DFT results

We ran HISS on rock-salt indium arsenide in No. 225 (-3% axial strain in the [110] direction) and found that its DOS within ~0.2 eV of E$_{F}$ is 0.430 states/eV per atom, its mean Fermi velocity ⟨v$_{F}$⟩ is 8.994 10⁵ m/s and its σ$_{uniaxial}$ (tensile > 0) is -2.503 GPa.